Computed values

Formula & Theory & Work per unit area to separate the interface into two free surfaces [J/m²] & Shortest distance across the interface [Å] & Φ(film) − Φ(substrate) [eV] \\
\hline
P63/mmc V2GaC(0001) on Fm-3m VN(100) & r2SCAN+rVV10 & 3.84 & 1.97 & 1.10 \\
P4$_{2}$/mnm MoO$_{2}$(001) on top of Fm$\bar{3}$m Cu(100) & r2SCAN+rVV10 & 1.79 & 1.97 & -0.05 \\